HSE06 hybrid DFT predicts that the C–Hf complex (C(O)–Hf(Zr)) in m-ZrO2 (charge -1, spin 1/2, on the O site with 4 Zr at a mean 2.21 Å, about C1 symmetry, nucleus: O with 2 Zr at 2.05 to 2.06 Å and 1 Hf at 2.16 Å, 2.95 Å from the atom with the most spin) (remark: this charge is never the stable one) has an isotropic ¹⁷O hyperfine coupling a of -6.82 MHz, an axial ¹⁷O hyperfine coupling b (A∥ = a + 2b) of -3.38 MHz, a quadrupole coupling eQVzz/h of ¹⁷O of -0.66 MHz, a field-gradient asymmetry η of 0.55, a net spin on the atom (in its Voronoi cell) of 0.022 electrons and a net s spin on the atom (in its PAW sphere) of 0.001 electrons.
r2SCAN on HSE06 geometries predicts that Br incorporated on the O sublattice in beta-Ga2O3 in C2/m, no. 12 (charge +2, spin 1/2, on the O site with 3 Ga at a mean 1.91 Å, about C1 symmetry, nucleus: O with 3 Ga at 1.93 to 2.16 Å, with the most spin) (remark: this charge is never the stable one; in a test radical the isotropic part was over 25% off the all-electron value) has an isotropic ¹⁷O hyperfine coupling a of -96.7 MHz and an axial ¹⁷O hyperfine coupling b (A∥ = a + 2b) of -90.8 MHz.
HSE06 hybrid DFT gives W on Ge's site in rutile GeO2 in P42/mnm (charge +1, spin 1/2, about D2h symmetry, nucleus: O with 1 W at 1.92 Å and 2 Ge at 1.92 Å, 1.92 Å from the atom with the most spin, mean of 2 alike) an isotropic ¹⁷O hyperfine coupling a of 2.31 MHz, an axial ¹⁷O hyperfine coupling b (A∥ = a + 2b) of 1.22 MHz, a quadrupole coupling eQVzz/h of ¹⁷O of 4.85 MHz, a field-gradient asymmetry η of 0.30, a net spin on the atom (in its Voronoi cell) of -0.001 electrons and a net p spin on the atom (in its PAW sphere) of -0.010 electrons.
PBEsol on HSE06 geometries gives Ni on Al's site in alpha-Al2O3 in R-3c (charge 0, spin 1/2, about C1 symmetry, nucleus: O with 3 Al at 1.84 to 1.96 Å and 1 Ni at 2.01 Å, 2.01 Å from the atom with the most spin) an isotropic ¹⁷O hyperfine coupling a of -42.5 MHz, an axial ¹⁷O hyperfine coupling b (A∥ = a + 2b) of -15.3 MHz, a quadrupole coupling eQVzz/h of ¹⁷O of 2.62 MHz and a net spin on the atom (in its Voronoi cell) of 0.088 electrons.